{"compound": "ScCu₄Ga", "space_group": "F4̄3m, no. 216", "method": "PET-OMat-S (machine-learned potential)", "longitudinal wave velocity of the polycrystalline aggregate [km s⁻¹]": 4.886, "transverse elastic wave velocity in the polycrystal [km s⁻¹]": 2.573, "Debye temperature from elastic constants [K]": 355.6}
{"compound": "YPtPdIn", "space_group": "F4̄3m, no. 216", "method": "PET-OMat-S (machine-learned potential)", "longitudinal wave velocity of the polycrystalline aggregate [km s⁻¹]": 3.554, "transverse elastic wave velocity in the polycrystal [km s⁻¹]": 1.239, "Debye temperature from elastic constants [K]": 155.4}
{"compound": "HfZr₂In₉", "space_group": "Fmmm, no. 69", "method": "DFT-PBEsol", "longitudinal wave velocity of the polycrystalline aggregate [km s⁻¹]": 4.275, "transverse elastic wave velocity in the polycrystal [km s⁻¹]": 2.496, "Debye temperature from elastic constants [K]": 295.5}
{"compound": "NbNiGe", "space_group": "F4̄3m, no. 216", "method": "MACE-MPA-0 (machine-learned potential)", "longitudinal wave velocity of the polycrystalline aggregate [km s⁻¹]": 5.718, "transverse elastic wave velocity in the polycrystal [km s⁻¹]": 2.916, "Debye temperature from elastic constants [K]": 388.0}
{"compound": "ordered Al₀.₅Ga₀.₅P₀.₃₇₅As₀.₅Sb₀.₁₂₅", "space_group": "Pm, no. 6", "method": "GFN1-xTB (tight binding)", "longitudinal wave velocity of the polycrystalline aggregate [km s⁻¹]": 5.091, "transverse elastic wave velocity in the polycrystal [km s⁻¹]": 2.740, "Debye temperature from elastic constants [K]": 320.9}
{"compound": "Nb2CoRh5", "space_group": "I4/mmm", "method": "DFT-PBEsol", "longitudinal wave velocity of the polycrystalline aggregate [km s⁻¹]": 6.590, "transverse elastic wave velocity in the polycrystal [km s⁻¹]": 3.776, "Debye temperature from elastic constants [K]": 520.2}
{"compound": "Ta₅VSn₆", "space_group": "C2/m, no. 12", "method": "DFT-PBEsol", "longitudinal wave velocity of the polycrystalline aggregate [km s⁻¹]": 4.663, "transverse elastic wave velocity in the polycrystal [km s⁻¹]": 2.637, "Debye temperature from elastic constants [K]": 311.2}
{"compound": "CdPtAgAu₅", "space_group": "Immm, no. 71", "method": "DFT-HSE06", "longitudinal wave velocity of the polycrystalline aggregate [km s⁻¹]": 3.250, "transverse elastic wave velocity in the polycrystal [km s⁻¹]": 1.263, "Debye temperature from elastic constants [K]": 164.4}
{"compound": "InGa2AlP3Sb", "space_group": "Cm", "method": "DFT-PBEsol", "longitudinal wave velocity of the polycrystalline aggregate [km s⁻¹]": 5.233, "transverse elastic wave velocity in the polycrystal [km s⁻¹]": 2.938, "Debye temperature from elastic constants [K]": 340.3}
{"compound": "Pt4Pd6LiCu", "space_group": "I4/mmm", "method": "DFT-PBEsol", "longitudinal wave velocity of the polycrystalline aggregate [km s⁻¹]": 4.390, "transverse elastic wave velocity in the polycrystal [km s⁻¹]": 2.097, "Debye temperature from elastic constants [K]": 290.4}
{"compound": "TiRh₇", "space_group": "Fm3̄m, no. 225", "method": "SevenNet-l3i5 (machine-learned potential)", "longitudinal wave velocity of the polycrystalline aggregate [km s⁻¹]": 5.742, "transverse elastic wave velocity in the polycrystal [km s⁻¹]": 2.805, "Debye temperature from elastic constants [K]": 386.6}
{"compound": "Ti2TaNbCu8", "space_group": "C2/m", "method": "DFT-PBEsol", "remark": "doubtful: it relaxed to a cell whose proportions differ from the given one's by over 8%", "longitudinal wave velocity of the polycrystalline aggregate [km s⁻¹]": 5.504, "transverse elastic wave velocity in the polycrystal [km s⁻¹]": 2.952, "Debye temperature from elastic constants [K]": 417.4}
{"compound": "NaLiAgAs", "space_group": "F-43m", "method": "PET-MAD-S 1.6 (machine-learned potential)", "longitudinal wave velocity of the polycrystalline aggregate [km s⁻¹]": 3.702, "transverse elastic wave velocity in the polycrystal [km s⁻¹]": 1.829, "Debye temperature from elastic constants [K]": 234.8}
{"compound": "Al3In3SbAs5", "space_group": "Cm", "method": "MACE-MPA-0 (machine-learned potential)", "longitudinal wave velocity of the polycrystalline aggregate [km s⁻¹]": 3.890, "transverse elastic wave velocity in the polycrystal [km s⁻¹]": 1.999, "Debye temperature from elastic constants [K]": 220.2}
{"compound": "IrCu₃", "space_group": "Pm3̄m, no. 221", "method": "SevenNet-0 (machine-learned potential)", "longitudinal wave velocity of the polycrystalline aggregate [km s⁻¹]": 4.644, "transverse elastic wave velocity in the polycrystal [km s⁻¹]": 2.213, "Debye temperature from elastic constants [K]": 318.9}
{"compound": "CaFe2S4", "space_group": "I4/m", "method": "HSE03", "longitudinal wave velocity of the polycrystalline aggregate [km s⁻¹]": 3.614, "transverse elastic wave velocity in the polycrystal [km s⁻¹]": 2.267, "Debye temperature from elastic constants [K]": 258.7}
{"compound": "ordered Ga₁.₅Al₀.₅PN", "space_group": "Pm, no. 6", "method": "MACE-MPA-0 (machine-learned potential)", "longitudinal wave velocity of the polycrystalline aggregate [km s⁻¹]": 5.580, "transverse elastic wave velocity in the polycrystal [km s⁻¹]": 3.042, "Debye temperature from elastic constants [K]": 403.6}
{"compound": "YLu3Zn2In2", "space_group": "I4mm", "method": "DFT-HSE06", "longitudinal wave velocity of the polycrystalline aggregate [km s⁻¹]": 3.660, "transverse elastic wave velocity in the polycrystal [km s⁻¹]": 2.100, "Debye temperature from elastic constants [K]": 242.0}
{"compound": "MgMn₃SeTe₃", "space_group": "C2, no. 5", "method": "DFT-r2SCAN", "longitudinal wave velocity of the polycrystalline aggregate [km s⁻¹]": 3.653, "transverse elastic wave velocity in the polycrystal [km s⁻¹]": 1.746, "Debye temperature from elastic constants [K]": 187.7}
{"compound": "ordered Ca₂Zn₀.₅Cd₀.₅As₂", "space_group": "Cm, no. 8", "method": "DFT-PBEsol", "longitudinal wave velocity of the polycrystalline aggregate [km s⁻¹]": 4.456, "transverse elastic wave velocity in the polycrystal [km s⁻¹]": 2.586, "Debye temperature from elastic constants [K]": 296.9}
{"compound": "SnCSi6", "space_group": "Pmm2", "method": "GFN1-xTB (tight binding)", "longitudinal wave velocity of the polycrystalline aggregate [km s⁻¹]": 6.839, "transverse elastic wave velocity in the polycrystal [km s⁻¹]": 3.623, "Debye temperature from elastic constants [K]": 448.2}
{"compound": "WV₂C₃", "space_group": "Cm, no. 8", "method": "DFT-PBEsol", "longitudinal wave velocity of the polycrystalline aggregate [km s⁻¹]": 7.846, "transverse elastic wave velocity in the polycrystal [km s⁻¹]": 4.431, "Debye temperature from elastic constants [K]": 693.5}
{"compound": "SnPbGe₄S₂Te₄", "space_group": "Cm, no. 8", "method": "DFT-r2SCAN", "longitudinal wave velocity of the polycrystalline aggregate [km s⁻¹]": 3.136, "transverse elastic wave velocity in the polycrystal [km s⁻¹]": 1.848, "Debye temperature from elastic constants [K]": 201.4}
{"compound": "ordered AlSnSe₁.₅S₀.₅", "space_group": "Fmm2, no. 42", "method": "DFT-PBEsol", "longitudinal wave velocity of the polycrystalline aggregate [km s⁻¹]": 3.663, "transverse elastic wave velocity in the polycrystal [km s⁻¹]": 1.931, "Debye temperature from elastic constants [K]": 220.4}
{"compound": "ordered La₂Se₂.₇₅S₀.₂₅", "space_group": "Pm, no. 6", "method": "DFT-PBEsol", "longitudinal wave velocity of the polycrystalline aggregate [km s⁻¹]": 4.222, "transverse elastic wave velocity in the polycrystal [km s⁻¹]": 2.291, "Debye temperature from elastic constants [K]": 254.2}
{"compound": "L12 Pd₃Cu", "method": "MACE-MPA-0 (machine-learned potential)", "longitudinal wave velocity of the polycrystalline aggregate [km s⁻¹]": 4.583, "transverse elastic wave velocity in the polycrystal [km s⁻¹]": 2.249, "Debye temperature from elastic constants [K]": 307.4}
{"compound": "ordered CsCaSb₀.₂₅P₀.₂₅As₀.₅", "space_group": "I4mm, no. 107", "method": "DFT (LDA)", "longitudinal wave velocity of the polycrystalline aggregate [km s⁻¹]": 3.151, "transverse elastic wave velocity in the polycrystal [km s⁻¹]": 1.696, "Debye temperature from elastic constants [K]": 171.7}
{"compound": "Ti₃Ta₂NbMn₃Ru₃", "space_group": "Cmm2, no. 35", "method": "DFT-PBEsol", "longitudinal wave velocity of the polycrystalline aggregate [km s⁻¹]": 6.029, "transverse elastic wave velocity in the polycrystal [km s⁻¹]": 3.192, "Debye temperature from elastic constants [K]": 440.2}
{"compound": "Ta₃Ir", "space_group": "Pm3̄n, no. 223", "method": "PET-OMAD-S (machine-learned potential)", "longitudinal wave velocity of the polycrystalline aggregate [km s⁻¹]": 4.633, "transverse elastic wave velocity in the polycrystal [km s⁻¹]": 2.523, "Debye temperature from elastic constants [K]": 327.7}
{"compound": "YRhPtZn", "space_group": "F-43m", "method": "SevenNet-0 (machine-learned potential)", "remark": "doubtful: the cell is unstable against strain in DFT", "longitudinal wave velocity of the polycrystalline aggregate [km s⁻¹]": 3.496, "transverse elastic wave velocity in the polycrystal [km s⁻¹]": 0.420, "Debye temperature from elastic constants [K]": 55.00}
{"compound": "Mn2InAl", "space_group": "P4/mmm", "method": "DFT-PBEsol", "longitudinal wave velocity of the polycrystalline aggregate [km s⁻¹]": 5.670, "transverse elastic wave velocity in the polycrystal [km s⁻¹]": 3.238, "Debye temperature from elastic constants [K]": 440.5}
{"compound": "VRuIrGa", "space_group": "F4̄3m, no. 216", "method": "MACE-MPA-0 (machine-learned potential)", "longitudinal wave velocity of the polycrystalline aggregate [km s⁻¹]": 5.269, "transverse elastic wave velocity in the polycrystal [km s⁻¹]": 2.503, "Debye temperature from elastic constants [K]": 350.1}